First-principles data

Q: What does r2SCAN+SOC give for trigonal intermetallic RuCu$_{2}$Al$_{6}$ in P$\bar{3}$m1, #164?
A: The theoretical band gap is 0.00 eV.